Simulation summary

The (110) surface of rock-salt HfN (space group Fm-3m) (11.3 Å film) was studied in PBE, where its work function φ equals 3.65 eV. As measured, HfN (Fm-3m) has a work function of 3.7 eV.